First-principles data

Rh4Ni5Mn [C2/m, monoclinic]
functional: r2SCAN
magnetic moment: 1.1 Bohr magnetons per atom